Computed values

the gas-phase protolysis AlH2F + H2 → AlH3 + HF / collision-limit rate theory on ωB97M-V//ωB97X-D3(BJ) (remark: this method missed its lab check on rates; no saddle was found, and the real rate may be far lower) / base-10 logarithm of an upper limit to the limiting high-pressure rate constant k∞ in cm³ molecule⁻¹ s⁻¹ at 100 °C -33.4 / base-10 logarithm of an upper limit to the limiting high-pressure rate constant k∞ in cm³ molecule⁻¹ s⁻¹ at 200 °C -28.2 / base-10 logarithm of an upper limit to the limiting high-pressure rate constant k∞ in cm³ molecule⁻¹ s⁻¹ at 300 °C -24.8 / base-10 logarithm of an upper limit to the limiting high-pressure rate constant k∞ in cm³ molecule⁻¹ s⁻¹ at 400 °C -22.4
protonolysis reaction TiH(CH3)Cl2(g) + H2(g) → TiH2(CH3)Cl(g) + HCl(g) / collision-limit rate theory on CCSD(T)//ωB97X-D3(BJ) (remark: the same calculation in ωB97M-V missed its lab check on rates; no saddle was found, and the real rate may be far lower) / base-10 logarithm of an upper limit to the limiting high-pressure rate constant k∞ in cm³ molecule⁻¹ s⁻¹ at 100 °C -36.0 / base-10 logarithm of an upper limit to the limiting high-pressure rate constant k∞ in cm³ molecule⁻¹ s⁻¹ at 200 °C -30.0 / base-10 logarithm of an upper limit to the limiting high-pressure rate constant k∞ in cm³ molecule⁻¹ s⁻¹ at 300 °C -26.1 / base-10 logarithm of an upper limit to the limiting high-pressure rate constant k∞ in cm³ molecule⁻¹ s⁻¹ at 400 °C -23.4
gas-phase reaction of RhCl(PF3) with GeH4 giving the oxidative-addition product RhH(GeH3)Cl(PF3) / collision theory for hard spheres 5 Å across (remark: not checked against measurements; no saddle was found, and the real rate may be far lower; needs a change of spin, so may be far slower; another path, which needs no crossing of spins, may set the rate; may be far slower at low pressure) / upper limit of log10 of the reaction rate constant in cm³ per molecule per second (S = 0 pathway, 100 °C, P → ∞) -9.5 / upper limit of log10 of the reaction rate constant in cm³ per molecule per second (S = 0 pathway, 200 °C, P → ∞) -9.5 / upper limit of log10 of the reaction rate constant in cm³ per molecule per second (S = 0 pathway, 300 °C, P → ∞) -9.4 / upper limit of log10 of the reaction rate constant in cm³ per molecule per second (S = 0 pathway, 400 °C, P → ∞) -9.4
gas-phase protolysis Cu(hfac)(vtms) + H2O2 → Cu(vtms)(OOH) + Hhfac, Hhfac: hexafluoroacetylacetone (enol), hfac: hexafluoroacetylacetonate, vtms: vinyltrimethylsilane, SiC5H12 / collision-limit rate theory on PBE0-D3(BJ)//ωB97X-D3(BJ) (remark: the same calculation in ωB97M-V missed its lab check on rates; no saddle was found, and the real rate may be far lower) / base-10 logarithm of an upper limit to the limiting high-pressure rate constant k∞ in cm³ molecule⁻¹ s⁻¹ at 100 °C -24.9 / base-10 logarithm of an upper limit to the limiting high-pressure rate constant k∞ in cm³ molecule⁻¹ s⁻¹ at 200 °C -21.2 / base-10 logarithm of an upper limit to the limiting high-pressure rate constant k∞ in cm³ molecule⁻¹ s⁻¹ at 300 °C -18.8 / base-10 logarithm of an upper limit to the limiting high-pressure rate constant k∞ in cm³ molecule⁻¹ s⁻¹ at 400 °C -17.1
gas-phase ligand exchange between InF3 and BBr3 to form InBrF2 and BBr2F / collision theory for hard spheres 5 Å across (remark: not checked against measurements; no saddle was found, and the real rate may be far lower) / base-10 logarithm of an upper limit to the limiting high-pressure rate constant k∞ in cm³ molecule⁻¹ s⁻¹ at 100 °C -9.7 / base-10 logarithm of an upper limit to the limiting high-pressure rate constant k∞ in cm³ molecule⁻¹ s⁻¹ at 200 °C -9.6 / base-10 logarithm of an upper limit to the limiting high-pressure rate constant k∞ in cm³ molecule⁻¹ s⁻¹ at 300 °C -9.6 / base-10 logarithm of an upper limit to the limiting high-pressure rate constant k∞ in cm³ molecule⁻¹ s⁻¹ at 400 °C -9.5
protonolysis reaction Sn(NH2)3Cl(g) + NH3(g) → Sn(NH2)4(g) + HCl(g) / collision-limit rate theory on ωB97M-V//ωB97X-D3(BJ) (remark: this method missed its lab check on rates; no saddle was found, and the real rate may be far lower) / base-10 logarithm of an upper limit to the limiting high-pressure rate constant k∞ in cm³ molecule⁻¹ s⁻¹ at 100 °C -23.1 / base-10 logarithm of an upper limit to the limiting high-pressure rate constant k∞ in cm³ molecule⁻¹ s⁻¹ at 200 °C -20.2 / base-10 logarithm of an upper limit to the limiting high-pressure rate constant k∞ in cm³ molecule⁻¹ s⁻¹ at 300 °C -18.3 / base-10 logarithm of an upper limit to the limiting high-pressure rate constant k∞ in cm³ molecule⁻¹ s⁻¹ at 400 °C -17.0
ligand exchange Zr(N(CH3)2)4 + Al(CH3)3 → Zr(N(CH3)2)3(CH3) + Al(N(CH3)2)(CH3)2 in the gas phase / collision-limit rate theory on PW6B95-D3(BJ)//ωB97X-D3(BJ) (remark: not checked against measurements; no saddle was found, and the real rate may be far lower; the pair may be trapped as a complex) / base-10 logarithm of an upper limit to the limiting high-pressure rate constant k∞ in cm³ molecule⁻¹ s⁻¹ at 100 °C -10.5 / base-10 logarithm of an upper limit to the limiting high-pressure rate constant k∞ in cm³ molecule⁻¹ s⁻¹ at 200 °C -10.2 / base-10 logarithm of an upper limit to the limiting high-pressure rate constant k∞ in cm³ molecule⁻¹ s⁻¹ at 300 °C -10.0 / base-10 logarithm of an upper limit to the limiting high-pressure rate constant k∞ in cm³ molecule⁻¹ s⁻¹ at 400 °C -9.9
gas-phase ligand exchange between Hf(CH3)F3 and Al(CH3)3 to form Hf(CH3)2F2 and Al(CH3)2F / collision-limit rate theory on CCSD(T)//ωB97X-D3(BJ) (remark: not checked against measurements; no saddle was found, and the real rate may be far lower; the pair may be trapped as a complex) / base-10 logarithm of an upper limit to the limiting high-pressure rate constant k∞ in cm³ molecule⁻¹ s⁻¹ at 100 °C -11.6 / base-10 logarithm of an upper limit to the limiting high-pressure rate constant k∞ in cm³ molecule⁻¹ s⁻¹ at 200 °C -10.9 / base-10 logarithm of an upper limit to the limiting high-pressure rate constant k∞ in cm³ molecule⁻¹ s⁻¹ at 300 °C -10.5 / base-10 logarithm of an upper limit to the limiting high-pressure rate constant k∞ in cm³ molecule⁻¹ s⁻¹ at 400 °C -10.2
the gas-phase ligand exchange TaH(CH3O)4 + BH3 → TaH2(CH3O)3 + BH2OCH3 / collision theory for hard spheres 5 Å across (remark: not checked against measurements; no saddle was found, and the real rate may be far lower; the pair may be trapped as a complex) / base-10 logarithm of an upper limit to the limiting high-pressure rate constant k∞ in cm³ molecule⁻¹ s⁻¹ at 100 °C -9.2 / base-10 logarithm of an upper limit to the limiting high-pressure rate constant k∞ in cm³ molecule⁻¹ s⁻¹ at 200 °C -9.2 / base-10 logarithm of an upper limit to the limiting high-pressure rate constant k∞ in cm³ molecule⁻¹ s⁻¹ at 300 °C -9.1 / base-10 logarithm of an upper limit to the limiting high-pressure rate constant k∞ in cm³ molecule⁻¹ s⁻¹ at 400 °C -9.1
protonolysis reaction Sn(NH2)2Cl2(g) + NH3(g) → Sn(NH2)3Cl(g) + HCl(g) / collision-limit rate theory on r2SCAN-D4//ωB97X-D3(BJ) (remark: the same calculation in ωB97M-V missed its lab check on rates; no saddle was found, and the real rate may be far lower) / base-10 logarithm of an upper limit to the limiting high-pressure rate constant k∞ in cm³ molecule⁻¹ s⁻¹ at 100 °C -21.4 / base-10 logarithm of an upper limit to the limiting high-pressure rate constant k∞ in cm³ molecule⁻¹ s⁻¹ at 200 °C -18.8 / base-10 logarithm of an upper limit to the limiting high-pressure rate constant k∞ in cm³ molecule⁻¹ s⁻¹ at 300 °C -17.2 / base-10 logarithm of an upper limit to the limiting high-pressure rate constant k∞ in cm³ molecule⁻¹ s⁻¹ at 400 °C -16.0
the gas-phase ligand exchange ScCl3 + In(CH3)3 → Sc(CH3)Cl2 + In(CH3)2Cl / collision-limit rate theory on PW6B95-D3(BJ)//ωB97X-D3(BJ) (remark: not checked against measurements; no saddle was found, and the real rate may be far lower; the pair may be trapped as a complex) / base-10 logarithm of an upper limit to the limiting high-pressure rate constant k∞ in cm³ molecule⁻¹ s⁻¹ at 100 °C -16.3 / base-10 logarithm of an upper limit to the limiting high-pressure rate constant k∞ in cm³ molecule⁻¹ s⁻¹ at 200 °C -14.7 / base-10 logarithm of an upper limit to the limiting high-pressure rate constant k∞ in cm³ molecule⁻¹ s⁻¹ at 300 °C -13.6 / base-10 logarithm of an upper limit to the limiting high-pressure rate constant k∞ in cm³ molecule⁻¹ s⁻¹ at 400 °C -12.8
protonolysis reaction HfI4(g) + HCOOH(g) → Hf(HCOO)I3(g) + HI(g) / collision-limit rate theory on r2SCAN-D4//ωB97X-D3(BJ) (remark: the same calculation in ωB97M-V missed its lab check on rates; no saddle was found, and the real rate may be far lower; a second search found a slower path, over a saddle) / base-10 logarithm of an upper limit to the limiting high-pressure rate constant k∞ in cm³ molecule⁻¹ s⁻¹ at 100 °C -9.5 / base-10 logarithm of an upper limit to the limiting high-pressure rate constant k∞ in cm³ molecule⁻¹ s⁻¹ at 200 °C -9.4 / base-10 logarithm of an upper limit to the limiting high-pressure rate constant k∞ in cm³ molecule⁻¹ s⁻¹ at 300 °C -9.4 / base-10 logarithm of an upper limit to the limiting high-pressure rate constant k∞ in cm³ molecule⁻¹ s⁻¹ at 400 °C -9.4
gas-phase ligand exchange SnCl2 + SiH3N(CH3)2 → Sn(N(CH3)2)Cl + SiH3Cl / collision-limit rate theory on CCSD(T)//ωB97X-D3(BJ) (remark: not checked against measurements; no saddle was found, and the real rate may be far lower) / base-10 logarithm of an upper limit to the limiting high-pressure rate constant k∞ in cm³ molecule⁻¹ s⁻¹ at 100 °C -13.4 / base-10 logarithm of an upper limit to the limiting high-pressure rate constant k∞ in cm³ molecule⁻¹ s⁻¹ at 200 °C -12.7 / base-10 logarithm of an upper limit to the limiting high-pressure rate constant k∞ in cm³ molecule⁻¹ s⁻¹ at 300 °C -12.3 / base-10 logarithm of an upper limit to the limiting high-pressure rate constant k∞ in cm³ molecule⁻¹ s⁻¹ at 400 °C -11.9
gas-phase ligand exchange between ScBr3 and In(CH3)3 to form Sc(CH3)Br2 and In(CH3)2Br / collision-limit rate theory on CCSD(T)//ωB97X-D3(BJ) (remark: not checked against measurements; no saddle was found, and the real rate may be far lower; the pair may be trapped as a complex) / base-10 logarithm of an upper limit to the limiting high-pressure rate constant k∞ in cm³ molecule⁻¹ s⁻¹ at 100 °C -15.0 / base-10 logarithm of an upper limit to the limiting high-pressure rate constant k∞ in cm³ molecule⁻¹ s⁻¹ at 200 °C -13.7 / base-10 logarithm of an upper limit to the limiting high-pressure rate constant k∞ in cm³ molecule⁻¹ s⁻¹ at 300 °C -12.7 / base-10 logarithm of an upper limit to the limiting high-pressure rate constant k∞ in cm³ molecule⁻¹ s⁻¹ at 400 °C -12.1
the gas-phase protolysis ScClF2 + HF → ScF3 + HCl / collision-limit rate theory on CCSD(T)//ωB97X-D3(BJ) (remark: the same calculation in ωB97M-V missed its lab check on rates; no saddle was found, and the real rate may be far lower) / base-10 logarithm of an upper limit to the limiting high-pressure rate constant k∞ in cm³ molecule⁻¹ s⁻¹ at 100 °C -9.3 / base-10 logarithm of an upper limit to the limiting high-pressure rate constant k∞ in cm³ molecule⁻¹ s⁻¹ at 200 °C -9.3 / base-10 logarithm of an upper limit to the limiting high-pressure rate constant k∞ in cm³ molecule⁻¹ s⁻¹ at 300 °C -9.3 / base-10 logarithm of an upper limit to the limiting high-pressure rate constant k∞ in cm³ molecule⁻¹ s⁻¹ at 400 °C -9.3
gas-phase ligand exchange between ScBr3 and SiH(CH3)3 to form ScHBr2 and SiBr(CH3)3 / collision-limit rate theory on PW6B95-D3(BJ)//ωB97X-D3(BJ) (remark: not checked against measurements; no saddle was found, and the real rate may be far lower) / base-10 logarithm of an upper limit to the limiting high-pressure rate constant k∞ in cm³ molecule⁻¹ s⁻¹ at 100 °C -24.8 / base-10 logarithm of an upper limit to the limiting high-pressure rate constant k∞ in cm³ molecule⁻¹ s⁻¹ at 200 °C -21.3 / base-10 logarithm of an upper limit to the limiting high-pressure rate constant k∞ in cm³ molecule⁻¹ s⁻¹ at 300 °C -19.0 / base-10 logarithm of an upper limit to the limiting high-pressure rate constant k∞ in cm³ molecule⁻¹ s⁻¹ at 400 °C -17.3
protonolysis reaction RhCl2F(g) + HF(g) → RhClF2(g) + HCl(g) / collision-limit rate theory on CCSD(T)//ωB97X-D3(BJ) (remark: the same calculation in ωB97M-V missed its lab check on rates; no saddle was found, and the real rate may be far lower; a large T1 diagnostic) / base-10 logarithm of an upper limit to the limiting high-pressure rate constant k∞ in cm³ molecule⁻¹ s⁻¹ at 100 °C -16.8 / base-10 logarithm of an upper limit to the limiting high-pressure rate constant k∞ in cm³ molecule⁻¹ s⁻¹ at 200 °C -15.2 / base-10 logarithm of an upper limit to the limiting high-pressure rate constant k∞ in cm³ molecule⁻¹ s⁻¹ at 300 °C -14.2 / base-10 logarithm of an upper limit to the limiting high-pressure rate constant k∞ in cm³ molecule⁻¹ s⁻¹ at 400 °C -13.5
the gas-phase oxidative addition Rh(acac) + SiHCl3 → RhH(SiCl3)(acac), acac: acetylacetonate / collision theory for hard spheres 5 Å across (remark: not checked against measurements; no saddle was found, and the real rate may be far lower; needs a change of spin, so may be far slower; may be far slower at low pressure) / upper limit of log10 of the reaction rate constant in cm³ per molecule per second (S = 0 pathway, 100 °C, P → ∞) -9.6 / upper limit of log10 of the reaction rate constant in cm³ per molecule per second (S = 0 pathway, 200 °C, P → ∞) -9.6 / upper limit of log10 of the reaction rate constant in cm³ per molecule per second (S = 0 pathway, 300 °C, P → ∞) -9.5 / upper limit of log10 of the reaction rate constant in cm³ per molecule per second (S = 0 pathway, 400 °C, P → ∞) -9.5
bimolecular gas-phase insertion step GeH2 + HfI4 → Hf(GeH2I)I3 / collision theory for hard spheres 5 Å across (remark: not checked against measurements; no saddle was found, and the real rate may be far lower; may be far slower at low pressure) / base-10 logarithm of an upper limit to the limiting high-pressure rate constant k∞ in cm³ molecule⁻¹ s⁻¹ at 100 °C -9.6 / base-10 logarithm of an upper limit to the limiting high-pressure rate constant k∞ in cm³ molecule⁻¹ s⁻¹ at 200 °C -9.5 / base-10 logarithm of an upper limit to the limiting high-pressure rate constant k∞ in cm³ molecule⁻¹ s⁻¹ at 300 °C -9.5 / base-10 logarithm of an upper limit to the limiting high-pressure rate constant k∞ in cm³ molecule⁻¹ s⁻¹ at 400 °C -9.4
the gas-phase ligand exchange HfHCl3 + AlH3 → HfH2Cl2 + AlH2Cl / collision-limit rate theory on ωB97M-V//ωB97X-D3(BJ) (remark: not checked against measurements; no saddle was found, and the real rate may be far lower; the pair may be trapped as a complex) / base-10 logarithm of an upper limit to the limiting high-pressure rate constant k∞ in cm³ molecule⁻¹ s⁻¹ at 100 °C -14.8 / base-10 logarithm of an upper limit to the limiting high-pressure rate constant k∞ in cm³ molecule⁻¹ s⁻¹ at 200 °C -13.4 / base-10 logarithm of an upper limit to the limiting high-pressure rate constant k∞ in cm³ molecule⁻¹ s⁻¹ at 300 °C -12.4 / base-10 logarithm of an upper limit to the limiting high-pressure rate constant k∞ in cm³ molecule⁻¹ s⁻¹ at 400 °C -11.7
gas-phase ligand exchange between ZrHF3 and BH3 to form ZrH2F2 and BH2F / collision-limit rate theory on r2SCAN-D4//ωB97X-D3(BJ) (remark: not checked against measurements; no saddle was found, and the real rate may be far lower; the pair may be trapped as a complex) / base-10 logarithm of an upper limit to the limiting high-pressure rate constant k∞ in cm³ molecule⁻¹ s⁻¹ at 100 °C -20.8 / base-10 logarithm of an upper limit to the limiting high-pressure rate constant k∞ in cm³ molecule⁻¹ s⁻¹ at 200 °C -18.2 / base-10 logarithm of an upper limit to the limiting high-pressure rate constant k∞ in cm³ molecule⁻¹ s⁻¹ at 300 °C -16.5 / base-10 logarithm of an upper limit to the limiting high-pressure rate constant k∞ in cm³ molecule⁻¹ s⁻¹ at 400 °C -15.3
the gas-phase protolysis GaF3 + (CH3)2NNH2 → Ga(CH3N(CH3)NH)F2 + HF / collision-limit rate theory on PW6B95-D3(BJ)//ωB97X-D3(BJ) (remark: the same calculation in ωB97M-V missed its lab check on rates; no saddle was found, and the real rate may be far lower; the pair may be trapped as a complex) / base-10 logarithm of an upper limit to the limiting high-pressure rate constant k∞ in cm³ molecule⁻¹ s⁻¹ at 100 °C -14.0 / base-10 logarithm of an upper limit to the limiting high-pressure rate constant k∞ in cm³ molecule⁻¹ s⁻¹ at 200 °C -13.2 / base-10 logarithm of an upper limit to the limiting high-pressure rate constant k∞ in cm³ molecule⁻¹ s⁻¹ at 300 °C -12.7 / base-10 logarithm of an upper limit to the limiting high-pressure rate constant k∞ in cm³ molecule⁻¹ s⁻¹ at 400 °C -12.4
the gas-phase protolysis Rh(CH3O)Cl2 + CH3OH → Rh(CH3O)2Cl + HCl / collision-limit rate theory on PBE0-D3(BJ)//ωB97X-D3(BJ) (remark: the same calculation in ωB97M-V missed its lab check on rates; no saddle was found, and the real rate may be far lower) / base-10 logarithm of an upper limit to the limiting high-pressure rate constant k∞ in cm³ molecule⁻¹ s⁻¹ at 100 °C -14.9 / base-10 logarithm of an upper limit to the limiting high-pressure rate constant k∞ in cm³ molecule⁻¹ s⁻¹ at 200 °C -14.0 / base-10 logarithm of an upper limit to the limiting high-pressure rate constant k∞ in cm³ molecule⁻¹ s⁻¹ at 300 °C -13.3 / base-10 logarithm of an upper limit to the limiting high-pressure rate constant k∞ in cm³ molecule⁻¹ s⁻¹ at 400 °C -12.9
the gas-phase protolysis Ga(CH3O)F2 + CH3OH → Ga(CH3O)2F + HF / collision-limit rate theory on PBE0-D3(BJ)//ωB97X-D3(BJ) (remark: the same calculation in ωB97M-V missed its lab check on rates; no saddle was found, and the real rate may be far lower) / base-10 logarithm of an upper limit to the limiting high-pressure rate constant k∞ in cm³ molecule⁻¹ s⁻¹ at 100 °C -13.9 / base-10 logarithm of an upper limit to the limiting high-pressure rate constant k∞ in cm³ molecule⁻¹ s⁻¹ at 200 °C -13.2 / base-10 logarithm of an upper limit to the limiting high-pressure rate constant k∞ in cm³ molecule⁻¹ s⁻¹ at 300 °C -12.7 / base-10 logarithm of an upper limit to the limiting high-pressure rate constant k∞ in cm³ molecule⁻¹ s⁻¹ at 400 °C -12.4
gas-phase ligand exchange Ga(CH3)3 + Al(N(CH3)2)3 → Ga(N(CH3)2)(CH3)2 + Al(N(CH3)2)2(CH3) / collision-limit rate theory on PBE0-D3(BJ)//ωB97X-D3(BJ) (remark: not checked against measurements; no saddle was found, and the real rate may be far lower; the pair may be trapped as a complex) / base-10 logarithm of an upper limit to the limiting high-pressure rate constant k∞ in cm³ molecule⁻¹ s⁻¹ at 100 °C -10.6 / base-10 logarithm of an upper limit to the limiting high-pressure rate constant k∞ in cm³ molecule⁻¹ s⁻¹ at 200 °C -10.2 / base-10 logarithm of an upper limit to the limiting high-pressure rate constant k∞ in cm³ molecule⁻¹ s⁻¹ at 300 °C -9.9 / base-10 logarithm of an upper limit to the limiting high-pressure rate constant k∞ in cm³ molecule⁻¹ s⁻¹ at 400 °C -9.8
gas-phase ligand exchange between HfH3Cl and BH3 to form HfH4 and BH2Cl / collision-limit rate theory on ωB97M-V//ωB97X-D3(BJ) (remark: not checked against measurements; no saddle was found, and the real rate may be far lower; the pair may be trapped as a complex) / base-10 logarithm of an upper limit to the limiting high-pressure rate constant k∞ in cm³ molecule⁻¹ s⁻¹ at 100 °C -26.8 / base-10 logarithm of an upper limit to the limiting high-pressure rate constant k∞ in cm³ molecule⁻¹ s⁻¹ at 200 °C -23.1 / base-10 logarithm of an upper limit to the limiting high-pressure rate constant k∞ in cm³ molecule⁻¹ s⁻¹ at 300 °C -20.7 / base-10 logarithm of an upper limit to the limiting high-pressure rate constant k∞ in cm³ molecule⁻¹ s⁻¹ at 400 °C -19.0
gas-phase ligand exchange between WH3(O)F and BH3 to form WH4(O) and BH2F / collision-limit rate theory on PW6B95-D3(BJ)//ωB97X-D3(BJ) (remark: not checked against measurements; no saddle was found, and the real rate may be far lower) / base-10 logarithm of an upper limit to the limiting high-pressure rate constant k∞ in cm³ molecule⁻¹ s⁻¹ at 100 °C -14.7 / base-10 logarithm of an upper limit to the limiting high-pressure rate constant k∞ in cm³ molecule⁻¹ s⁻¹ at 200 °C -13.3 / base-10 logarithm of an upper limit to the limiting high-pressure rate constant k∞ in cm³ molecule⁻¹ s⁻¹ at 300 °C -12.4 / base-10 logarithm of an upper limit to the limiting high-pressure rate constant k∞ in cm³ molecule⁻¹ s⁻¹ at 400 °C -11.8
protonolysis reaction NiCl2(g) + H2O2(g) → Ni(OOH)Cl(g) + HCl(g) / collision-limit rate theory on r2SCAN-D4//ωB97X-D3(BJ) (remark: the same calculation in ωB97M-V missed its lab check on rates; no saddle was found, and the real rate may be far lower) / base-10 logarithm of an upper limit to the limiting high-pressure rate constant k∞ in cm³ molecule⁻¹ s⁻¹ at 100 °C -13.1 / base-10 logarithm of an upper limit to the limiting high-pressure rate constant k∞ in cm³ molecule⁻¹ s⁻¹ at 200 °C -12.2 / base-10 logarithm of an upper limit to the limiting high-pressure rate constant k∞ in cm³ molecule⁻¹ s⁻¹ at 300 °C -11.6 / base-10 logarithm of an upper limit to the limiting high-pressure rate constant k∞ in cm³ molecule⁻¹ s⁻¹ at 400 °C -11.1
gas-phase ligand exchange between ScCl3 and BBr3 to form ScBrCl2 and BBr2Cl / collision theory for hard spheres 5 Å across (remark: not checked against measurements; no saddle was found, and the real rate may be far lower) / base-10 logarithm of an upper limit to the limiting high-pressure rate constant k∞ in cm³ molecule⁻¹ s⁻¹ at 100 °C -9.6 / base-10 logarithm of an upper limit to the limiting high-pressure rate constant k∞ in cm³ molecule⁻¹ s⁻¹ at 200 °C -9.6 / base-10 logarithm of an upper limit to the limiting high-pressure rate constant k∞ in cm³ molecule⁻¹ s⁻¹ at 300 °C -9.6 / base-10 logarithm of an upper limit to the limiting high-pressure rate constant k∞ in cm³ molecule⁻¹ s⁻¹ at 400 °C -9.5
vapor-phase abstraction reaction of SiH(CH3)3 with bromine atoms producing SiH(CH2)(CH3)2 and HBr / collision-limit rate theory on PW6B95-D3(BJ)//ωB97X-D3(BJ) (remark: no saddle was found, and the real rate may be far lower; a second search found a slower path, over a saddle) / base-10 logarithm of an upper limit to the limiting high-pressure rate constant k∞ in cm³ molecule⁻¹ s⁻¹ at 100 °C -15.7 / base-10 logarithm of an upper limit to the limiting high-pressure rate constant k∞ in cm³ molecule⁻¹ s⁻¹ at 200 °C -13.8 / base-10 logarithm of an upper limit to the limiting high-pressure rate constant k∞ in cm³ molecule⁻¹ s⁻¹ at 300 °C -12.6 / base-10 logarithm of an upper limit to the limiting high-pressure rate constant k∞ in cm³ molecule⁻¹ s⁻¹ at 400 °C -11.8
the gas-phase protolysis ZrHF3 + H2 → ZrH2F2 + HF / collision-limit rate theory on PBE0-D3(BJ)//ωB97X-D3(BJ) (remark: the same calculation in ωB97M-V missed its lab check on rates; no saddle was found, and the real rate may be far lower) / base-10 logarithm of an upper limit to the limiting high-pressure rate constant k∞ in cm³ molecule⁻¹ s⁻¹ at 100 °C -38.3 / base-10 logarithm of an upper limit to the limiting high-pressure rate constant k∞ in cm³ molecule⁻¹ s⁻¹ at 200 °C -31.9 / base-10 logarithm of an upper limit to the limiting high-pressure rate constant k∞ in cm³ molecule⁻¹ s⁻¹ at 300 °C -27.7 / base-10 logarithm of an upper limit to the limiting high-pressure rate constant k∞ in cm³ molecule⁻¹ s⁻¹ at 400 °C -24.7
the gas-phase ligand exchange MoHCl3 + AlH3 → MoH2Cl2 + AlH2Cl / collision theory for hard spheres 5 Å across (remark: not checked against measurements; no saddle was found, and the real rate may be far lower; the pair may lose H2 instead) / base-10 logarithm of an upper limit to the limiting high-pressure rate constant k∞ in cm³ molecule⁻¹ s⁻¹ at 100 °C -9.4 / base-10 logarithm of an upper limit to the limiting high-pressure rate constant k∞ in cm³ molecule⁻¹ s⁻¹ at 200 °C -9.3 / base-10 logarithm of an upper limit to the limiting high-pressure rate constant k∞ in cm³ molecule⁻¹ s⁻¹ at 300 °C -9.3 / base-10 logarithm of an upper limit to the limiting high-pressure rate constant k∞ in cm³ molecule⁻¹ s⁻¹ at 400 °C -9.2